With PBE+D3(BJ), we obtain for trigonal S4 Se2 Sn2 Ta1 [#156] a ΔHf of -0.62 eV atom⁻¹. Calculations on rhombohedral InF3 (indium(III) fluoride) [#167] (initial structure: R-3c) with vdW-DF-C09 yield a ΔHf of -2.53 eV atom⁻¹. Experimentally, InF3 (R-3c) has a formation enthalpy of -1189.9 kJ/mol (298 K). With LDA, we obtain for ZrMo5N6 [C2/m] (remark: doubtful: it includes the strain energy of another functional's geometry) a ΔHf of -1.01 eV atom⁻¹. With MACE-MPA-0 (machine-learned potential), we obtain for trigonal C1 N2 Nb1 Ti2 [#164] a ΔHf of -1.28 eV atom⁻¹. Calculations on orthorhombic B2 Co1 Mn1 [#31] with SevenNet-l3i5 (machine-learned potential) yield a ΔHf of -0.43 eV atom⁻¹. Calculations on rhombohedral Al2 Ga2 In1 P5 [#160] with GGA-PBEsol yield a ΔHf of -0.41 eV atom⁻¹. With GGA-PBEsol, we obtain for GeSb2S2Te2 [I-4m2] a ΔHf of -0.02 eV atom⁻¹. Calculations on MnCoNi2 [F-43m] with GGA-PBE yield a ΔHf of 0.06 eV atom⁻¹. Calculations on Rb2KInF6 [Fm-3m] with GGA-PBEsol yield a ΔHf of -2.73 eV atom⁻¹. With MACE-MPA-0 (machine-learned potential), we obtain for RuNiCu2 [Pmm2] a ΔHf of 0.16 eV atom⁻¹. Calculations on orthorhombic H1 N1 Nb1 [#31] with LDA (remark: doubtful: it includes the strain energy of another functional's geometry) yield a ΔHf of -0.77 eV atom⁻¹. With GGA-PBE, we obtain for rhombohedral As2 Au4 Ba1 [#166] a ΔHf of -0.32 eV atom⁻¹. Calculations on tetragonal LiInO2 (lithium indium oxide) [#123] (initial structure: P4/mmm) with r²SCAN yield a ΔHf of -1.59 eV atom⁻¹. Calculations on cubic Co1 Fe1 Pd2 [#216] with GGA-PBE yield a ΔHf of 0.10 eV atom⁻¹. Calculations on monoclinic Ga1 In1 Sb2 [#8] (Cm site ordering) with MACE-MPA-0 (machine-learned potential) yield a ΔHf of -0.13 eV atom⁻¹. Calculations on trigonal Nb1 P2 Ta1 [#156] with r²SCAN (remark: doubtful: it includes the strain energy of another functional's geometry) yield a ΔHf of -0.20 eV atom⁻¹. Calculations on cubic Ba2 O6 Sn1 Ti1 [#225] with SevenNet-l3i5 (machine-learned potential) yield a ΔHf of -2.65 eV atom⁻¹. Calculations on orthorhombic Ge1 O6 Zr2 [#71] with GGA-PBE (remark: doubtful: it includes the strain energy of another functional's geometry) yield a ΔHf of -2.48 eV atom⁻¹. Calculations on orthorhombic LaInO3 (lanthanum indate) [#74] with GGA-PBEsol yield a ΔHf of -2.58 eV atom⁻¹. With PBE+rVV10L, we obtain for Ta3TiSi4 [Pm-3m] (remark: doubtful: it includes the strain energy of another functional's geometry) a ΔHf of -0.17 eV atom⁻¹. Calculations on an atomically thin sheet of GeSb2Te4 (GST124) with r²SCAN+rVV10 yield a ΔHf of -0.05 eV atom⁻¹. Calculations on trigonal Hf1 S8 Se2 Sn4 [#156] with PET-MAD-S 1.6+D3(BJ) (machine-learned potential) yield a ΔHf of -0.82 eV atom⁻¹. Calculations on CsCl-type CaHg [Pm-3m] with r²SCAN (remark: doubtful: it includes the strain energy of another functional's geometry) yield a ΔHf of -0.59 eV atom⁻¹. In the lab, CaHg (Pm-3m) shows a formation enthalpy of -114 kJ/mol (298 K, Knudsen effusion mass spectrometry). Calculations on cubic Cu1 Ga1 Ni2 [#225] with GGA-PBEsol yield a ΔHf of -0.28 eV atom⁻¹. Calculations on tetragonal Ga5 P4 Sb1 [#82] with RPBE (remark: doubtful: it includes the strain energy of another functional's geometry) yield a ΔHf of -0.31 eV atom⁻¹. With r²SCAN, we obtain for Cd2SeTe [P-4m2] (remark: doubtful: it includes the strain energy of another functional's geometry) a ΔHf of -0.64 eV atom⁻¹. With PBE+U, we obtain for monoclinic Co1 Fe1 Mn1 O4 [#15] a ΔHf of -1.73 eV atom⁻¹. Calculations on orthorhombic C1 Si11 [#25] with GGA-PBE yield a ΔHf of 0.11 eV atom⁻¹. Calculations on trigonal Ca1 La2 Zr1 [#164] with optB88-vdW yield a ΔHf of 0.17 eV atom⁻¹. Calculations on Ga5P2As2Sb [R3m] with r²SCAN (remark: doubtful: it includes the strain energy of another functional's geometry) yield a ΔHf of -0.38 eV atom⁻¹. Calculations on Li2PbGeS4 [C2/m] with LAK (remark: doubtful: it includes the strain energy of another functional's geometry) yield a ΔHf of -0.78 eV atom⁻¹. Calculations on monoclinic Ca1 Ge1 H1 Li1 O4 [#4] with rSCAN (remark: doubtful: it includes the strain energy of another functional's geometry) yield a ΔHf of -2.26 eV atom⁻¹.